- awaruite (Ni3Fe), +2.4% equibiaxial strain in (110): DFT-PBEsol calculated E_gap 0.0 eV